DFT results

## Sn₄Pb₂Te₃Se₃ (C2/m)
r2SCAN+rVV10 results
remark: doubtful: it includes the strain energy of another functional's geometry
energy of mixing from PbSn2Te3 and PbSn2Se3 in the Immm structure: 16.62 meV/atom

## Sn₄Pb₂TeSe₅ (C2)
r2SCAN+rVV10 results
remark: doubtful: it includes the strain energy of another functional's geometry
energy of mixing from PbSn2Te3 and PbSn2Se3 in the Immm structure: 10.66 meV/atom